Calculated properties

compound, space group, system, method, result
VRh4Zn5, Cmmm, (010) surface, the study of adsorption in HSE06 (starting from r²SCAN's structures), Ead of H using HSE06 0.07 eV; energy of adsorption of CO from the Heyd–Scuseria–Ernzerhof (HSE06) functional -0.30 eV; HSE06 adsorption energy difference E_ads(H) − E_ads(CO) 0.37 eV
Hf2TaC3(001) slab, Immm, -, the study of adsorption in HSE06 (starting from r²SCAN's structures), Ead of H using HSE06 -0.13 eV
CaCu3Al2(101) slab, Pnma, -, the study of adsorption in HSE06 (starting from r²SCAN's structures), Ead of H using HSE06 -0.68 eV; Ead of N using HSE06 -0.63 eV; difference in adsorption energies (H minus N) at the HSE06 level -0.05 eV
IrPd6Au2Zn9, Cmmm, (331) surface, the study of adsorption in HSE06 (starting from r²SCAN's structures), Ead of H using HSE06 -0.91 eV; Ead of S using HSE06 -1.16 eV; difference in adsorption energies (H minus S) at the HSE06 level 0.25 eV